Calculated properties

| compound | space group | system | method | remark | result | experimental value |
|---|---|---|---|---|---|---|
| ZrTa$_{3}$C$_{4}$ | I4/mmm | - | DFT (r2SCAN) | - | shear modulus 220 GPa; Young's modulus of elasticity 535 GPa | - |
| Sr$_{2}$LuBiO$_{6}$ | P2$_{1}$/c | - | derived from HSE06, and from the study of self-trapping (r2SCAN, with the carrier's self-interaction removed), with any spin-orbit correction | - | calculated energy gap, corrected for any spin-orbit coupling, minus the depth of the self-trapped hole (STH) state measured from the VBM 2.59 eV | - |
| aluminium arsenite | Pnma | - | G0W0 with spin-orbit coupling | - | calculated energy band gap 5.37 eV | - |
| AgScSe$_{2}$ | P$\bar{3}$m1 | - | hybrid DFT (HSE06) | - | calculated E$_{g}$ (direct) 2.13 eV | - |
| ordered MgSe$_{0.75}$S$_{0.25}$ | Pmm2 | - | r2SCAN+rVV10 | - | magnetization M 0.00 μB/atom | - |
| SmInS3 | Pnma | - | the study of doping limits (r2SCAN, against HSE06's band edges) | - | p-type pinning energy relative to the VBM 0.21 eV; n-type dopability limit below the conduction-band minimum (CBM) 0.19 eV | - |
| lanthanum oxide bromide | P4/nmm | - | hybrid DFT (HSE06) | - | magnetization M 0.00 μB/atom | - |
| orthorhombic antiperovskite Ca$_{3}$SiO | Pnma | interstitial cobalt atom (Co$_{i}$) | the study of a defect (r2SCAN, against HSE06's band edges) | - | defect formation energy for a midgap Fermi level, minimized over the allowed atomic chemical potentials 1.96 eV; interstitial formation energy at mid-gap (elemental reference) 1.96 eV | - |
| Ti$_{4}$ZnAl$_{5}$ | P4/m | - | DFT (r2SCAN) | - | magnetization M 0.00 μB/atom | - |
| NaLuTi$_{2}$O$_{6}$ | Pmn2$_{1}$ | - | hybrid DFT (HSE06) | - | calculated E$_{g}$ (direct) 4.16 eV; calculated band gap including spin-orbit coupling 4.10 eV | - |
| Fe5Ni3 | Cmmm | (201) surface | DFT (r2SCAN) | - | work function 4.42 eV | - |
| (110) Cd$_{3}$Zn$_{12}$MnSe$_{16}$ surface | I$\bar{4}$3m | - | DFT (r2SCAN) | - | surface energy per unit area 0.40 J m-2 | - |
| (11$\bar{2}$0) 8H-zinc monosulfide surface | - | - | r2SCAN+rVV10 | - | ionization energy 6.37 eV | ZnS (phase not stated): ionisation energy = 7.5 eV |
| U$_{3}$Fe$_{2}$Ge$_{7}$ | Cmmm | - | DFT (r2SCAN) | - | density ρ 9.96 g/cm^3; energy relative to the most stable decomposition products 10 meV atom⁻¹; cohesion energy 4.72 eV atom⁻¹; D(E$_{F}$) 0.60 per eV per atom | - |
| (0001) Mn$_{2}$GaC MAX phase surface | P6$_{3}$/mmc | slab: large | RPBE | - | energy of hydrogen adsorption with the revised Perdew–Burke–Ernzerhof (RPBE) functional -0.75 eV | - |
| Sr2GeO4 | Pna21 | interstitial Ca | DFT (r2SCAN) | with the framework broken | binding energy of an extra calcium atom to the host lattice -0.85 eV | - |